| formula | space group | system | theory | remark | result |
|---|---|---|---|---|---|
| alpha-Al2O3 | R-3c | Y on Al's site next to Y on Al's site, charge 0 | DFT-r2SCAN | - | Bader charge of one O atom 1.2 Å from the defect center -1.54 e; Bader charge of one O atom 1.9 Å from the defect center -1.61 e; Bader charge of one O atom 2.1 Å from the defect center -1.63 e; Bader charge of one Al atom 2.4 Å from the defect center 2.51 e; Bader charge of one O atom 2.6 Å from the defect center -1.60 e; average partial charge from Bader analysis of 3 oxygen atoms 2.9 Å away from the defect center -1.61 e |
| monoclinic HfO2 | P21/c | Ca on Hf's site next to W on Hf's site, charge 0 | DFT-r2SCAN | - | Bader charge of one O atom 1.2 Å from the defect center -1.17 e; Bader charge of one O atom 1.4 Å from the defect center -1.11 e; Bader charge of one O atom 2.4 Å from the defect center -1.17 e; Bader charge of one O atom 2.6 Å from the defect center -1.28 e; average partial charge from Bader analysis of 2 oxygen atoms 2.7 Å away from the defect center -1.33 e; Bader charge of one O atom 3.1 Å from the defect center -1.30 e |
| H/Si(111) (1 ML, one H on each top Si) | - | O atom (in C2H2F3O2; bonded to H and C) of reacted CF3COOH (turned into C2H2F3O2 (with H from the slab, on Si)), coverage 0.87 per nm² | r²SCAN on r²SCAN+rVV10 geometries | other products may be lower | atoms-in-molecules (AIM) charge on O in the ground state -1.18 e; final-state partial charge on O from Bader analysis, including the charge of the core hole -0.73 e; gain in QTAIM electron population of the adsorbate due to the core hole (exaggerates the charge transfer) 0.12 |
| hydroxylated hexagonal La₂O₃(0001) (10.0 OH/nm²) | - | O atom (in C8H20N2OTa; bonded to H and Ta; accepting an H bond from O) of the adsorbed product of the step O-Ta(NtBu)(NEt2)2* + H2O → O-Ta(NtBu)(NEt2)(OH)* + HNEt2 (earlier: Ta(NtBu)(NEt2)3 binds at O-H and loses NEt2 as HNEt2), coverage 0.83 per nm² | r²SCAN on r²SCAN+rVV10 geometries | one of several forms of this termination; the surface is metastable, as it has a lower form; the product may have lower forms; a little less sure, as it converged slowly | final-state partial charge on O from Bader analysis, including the charge of the core hole -0.80 e; gain in QTAIM electron population of the adsorbate due to the core hole (exaggerates the charge transfer) 0.17 |
| orthorhombic-phase Hf₀.₅Zr₀.₅O₂ with TiN(111) top and bottom electrodes and 5.6 O atoms added per nm² | - | O atom (bonded to 2 Hf at 2.01 to 2.63 Å, 1 Zr at 2.13 Å and 1 La at 2.26 Å; bonded to the added La; 4.0 Å into the orthorhombic Hf0.5Zr0.5O2 from the electrode's outer plane that the polarization points away from) at La on Zr's site (2.9 Å into the orthorhombic Hf0.5Zr0.5O2 from the electrode's outer plane that the polarization points away from) in a stack | DFT-r2SCAN | one small model of the interface; the oxide has a head-to-head domain wall | oxygen net charge from Bader partitioning of the ground-state density -1.34 e; number of extra electrons on the core-ionised atom in bands within approximately 1 eV of the Fermi level 0.00 |
| rutile TiO2 | P42/mnm | Ga on Ti's site next to a vacancy of O, charge +1 | DFT-r2SCAN | - | Bader charge of one O atom 5.1 Å from the defect center -1.17 e; Bader charge of one O atom 6.2 Å from the defect center -1.16 e |
| SiO₂(101) (α-cristobalite, single SiOH: 4.9 nm⁻²) | - | O atom (in C3H9O4Si; bonded to C and Si; accepting an H bond from O) of the adsorbed product of the step O-SiHMe(OEt)* + O3 → O-SiH(OEt)(OOOMe)* (earlier: SiHMe(OEt)2 binds at O-H and loses OEt as EtOH), coverage 0.61 per nm² | r²SCAN on r²SCAN+rVV10 geometries | the product may have lower forms | atoms-in-molecules (AIM) charge on O in the ground state -1.38 e; final-state partial charge on O from Bader analysis, including the charge of the core hole -0.79 e; gain in QTAIM electron population of the adsorbate due to the core hole (exaggerates the charge transfer) 0.11 |
| bixbyite In₂O₃ | Ia3̄ | Mg–Hf complex (Mg_{In}–Hf_{In}), charge 0, on the In site with 6 O at 2.13 to 2.23 Å and the In site with 6 O at 2.18 Å | DFT-r2SCAN | - | average partial charge from Bader analysis of 2 oxygen atoms 1.4 Å away from the defect center -1.35 e; Bader charge of one O atom 2.6 Å from the defect center -1.33 e; average partial charge from Bader analysis of 3 oxygen atoms 2.8 Å away from the defect center -1.32 e; Bader charge of one In atom 2.9 Å from the defect center 1.93 e; Bader charge of one O atom 3.1 Å from the defect center -1.32 e; average partial charge from Bader analysis of 2 oxygen atoms 3.5 Å away from the defect center -1.33 e |
| hydroxylated (001) surface of monoclinic ZrO₂ with 7.5 bridging OH groups per nm² | - | surface O atom (bonded to 2 Zr, and to Al of the adsorbate; 0.2 Å below the adsorbate-free surface's top heavy atom) beside the adsorbed product of the step O-H* + AlMe2Cl → O-AlMeCl* + CH4, coverage 0.93 per nm² | r²SCAN on r²SCAN+rVV10 geometries | the product may have lower forms | atoms-in-molecules (AIM) charge on O in the ground state -1.41 e; final-state partial charge on O from Bader analysis, including the charge of the core hole -0.85 e |
| BeO | P6₃mc | wurtzite structure | DFT-r2SCAN | - | Bader charge of O on the site beside 4 Be -1.74 e; Bader charge of Be on the site beside 4 O 1.74 e |
| HfZrO₄ | Pc | W–Al complex (W_{Hf}–Al_{Zr}), polar orthorhombic phase, Hf and Zr in alternate (001) planes, charge +1 | DFT-r2SCAN | - | Bader charge on a single O atom at 3.9 Å from the defect centre, the lower of 2 distinct values there -1.38 e; partial charge q from Bader analysis of one O atom 3.9 Å away from the defect center, the higher in signed value of 2 types there -1.26 e; Bader charge of one Hf atom 5.3 Å from the defect center 2.66 e |
| pristine β-Ga₂O₃(010) | - | surface O atom (bonded to 2 Ga, and to Hf of the adsorbate; 0.1 Å below the adsorbate-free surface's top heavy atom) beside intact adsorbed HfCl4, coverage 0.73 per nm² | r²SCAN on r²SCAN+rVV10 geometries | the surface is metastable, as it has a lower form; at best metastable, as a reacted form is lower; a bond of the surface opens | atoms-in-molecules (AIM) charge on O in the ground state -1.29 e; final-state partial charge on O from Bader analysis, including the charge of the core hole -0.79 e |
| bare β-Si3N4(0001) | - | O atom (in C4H10AlO; bonded to C and Al, and to Si of the surface) of the adsorbed product of the step AlMe2(OiPr) → AlMe(OiPr)* + Me*, coverage 0.67 per nm² | r²SCAN on r²SCAN+rVV10 geometries | the surface is metastable, as it has a lower form; the product may have lower forms | atoms-in-molecules (AIM) charge on O in the ground state -1.45 e; final-state partial charge on O from Bader analysis, including the charge of the core hole -0.86 e; gain in QTAIM electron population of the adsorbate due to the core hole (exaggerates the charge transfer) 0.18 |
| bare wurtzite ZnO(10-10) | - | surface O atom (bonded to H and 3 Zn; donating an H bond to S; 0.1 Å below the adsorbate-free surface's top heavy atom) beside reacted EtSH (split into C2H5S (on Zn) and H (on O)), coverage 0.75 per nm² | r²SCAN on r²SCAN+rVV10 geometries | other products may be lower | atoms-in-molecules (AIM) charge on O in the ground state -1.32 e; final-state partial charge on O from Bader analysis, including the charge of the core hole -0.85 e |
| clean Cu₂O(111) surface | - | surface O atom (bonded to H and 3 Cu; 0.2 Å below the adsorbate-free surface's top heavy atom) beside intact adsorbed HCOOH, coverage 0.81 per nm² | r²SCAN on r²SCAN+rVV10 geometries | another termination may be more stable; the surface is metastable, as it has a lower form; partly dissociated, with a bond stretched by over 18%; includes a rearrangement of the slab | atoms-in-molecules (AIM) charge on O in the ground state -1.14 e; final-state partial charge on O from Bader analysis, including the charge of the core hole -0.75 e |
| zinc-blende AlAs | F4̄3m | vacancy–O complex (V_{Al}–O_{As}), charge -2, atom: O with 3 Al at 1.91 Å, part of the defect | DFT-r2SCAN | - | QTAIM atomic charge of O in the ground state -1.72 e |